Calculated properties

Calculations on cesium lithium zinc fluoride (CsLiZnF6) (No. 149) ([11-20], [1-100] shear strain component = +4.5%) with DFT (r2SCAN) yield an average nearest-neighbour interatomic distance of 2.005 Å and a longest Zn bond length in the first coordination shell of 1.906 Å.
Calculations on lanthanum indium fluoride (LaInF6) (No. 148) with DFT (PBEsol) yield an average nearest-neighbour interatomic distance of 2.109 Å and an average of the 6 shortest interatomic distances from the In site of 2.080 Å.
Calculations on InRuAs (P-62m) (on the lattice of MgRuAs) with DFT (r2SCAN) yield an average nearest-neighbour interatomic distance of 2.562 Å and an average of the 11 shortest interatomic distances from the In site of 2.854 Å.
With hybrid DFT (HSE06), we obtain for PbMg3SeTe3 (P3m1) (on the lattice of HgMg3SeTe3) an average nearest-neighbour interatomic distance of 2.695 Å and an average of the 4 shortest interatomic distances from the Pb site of 3.076 Å.
With r²SCAN+D3(BJ), we obtain for In3GaTe2SeS (Cm) (+6.75% shear strain between [001] and [010]) an average nearest-neighbour interatomic distance of 2.587 Å, a shortest Te nearest-neighbour distance of 2.664 Å and a longest Te bond length in the first coordination shell of 2.838 Å.
With DFT (r2SCAN), we obtain for Zn5MgS5Se (No. 156) (cell parameters taken from CdZn5S5Se) an average nearest-neighbour interatomic distance of 2.367 Å and an average of the 4 shortest interatomic distances from the Mg site of 2.431 Å.
Calculations on vanadium indium oxide (VInO2) (No. 166) with DFT (r2SCAN) yield an average nearest-neighbour interatomic distance of 2.089 Å and an average of the 2 shortest interatomic distances from the In site of 2.312 Å.
With DFT (r2SCAN), we obtain for the Sr-Pt-Al compound SrPt2Al9 (No. 191) (cell parameters taken from SrCo2Al9) an average nearest-neighbour interatomic distance of 2.540 Å and an average of the 9 shortest interatomic distances from the Pt site of 2.507 Å.
Calculations on calcium tin chloride (CaSnCl4) (No. 12) (cell parameters taken from CaSnBr4) with r²SCAN+rVV10 yield an average nearest-neighbour interatomic distance of 2.795 Å and an average of the 3 shortest interatomic distances from the Cl site of 2.832 Å.
With DFT (r2SCAN), we obtain for Al3PAs2 (No. 186) (-3% axial strain along [1-100] at fixed cross-section) an average nearest-neighbour interatomic distance of 2.385 Å, a shortest As nearest-neighbour distance of 2.404 Å and a longest As bond length in the first coordination shell of 2.449 Å.
With DFT (r2SCAN), we obtain for MoAs2 (P-6m2) (on the lattice of CrAs2) an average nearest-neighbour interatomic distance of 2.340 Å and an average of the 6 shortest interatomic distances from the Mo site of 2.447 Å.
With DFT (PBEsol), we obtain for silver fluoride (AgF2) (No. 14) ((001) in-plane biaxial strain of +1%, no out-of-plane cell relaxation) an average nearest-neighbour interatomic distance of 2.079 Å, a shortest Ag nearest-neighbour distance of 2.079 Å and a longest Ag bond length in the first coordination shell of 2.089 Å.
With r²SCAN+rVV10, we obtain for As2STeSe (P2/m) (on the lattice of Sb2STeSe) an average nearest-neighbour interatomic distance of 2.709 Å and an average of the 6 shortest interatomic distances from the As site of 2.791 Å.
With DFT (r2SCAN), we obtain for MgScAgNi (F-43m) (on the lattice of MgScPdNi) an average nearest-neighbour interatomic distance of 2.739 Å and an average of the 8 shortest interatomic distances from the Ag site of 2.739 Å.
With DFT (r2SCAN), we obtain for RbBeSb (P-6m2) (on the lattice of KBeSb) an average nearest-neighbour interatomic distance of 2.838 Å and an average of the 12 shortest interatomic distances from the Rb site of 3.647 Å.
Calculations on Al2NP (No. 31) ((001) in-plane biaxial strain of +3%, no out-of-plane cell relaxation) with DFT (r2SCAN) yield an average nearest-neighbour interatomic distance of 2.052 Å, a shortest Al nearest-neighbour distance of 1.951 Å and a longest Al bond length in the first coordination shell of 2.077 Å.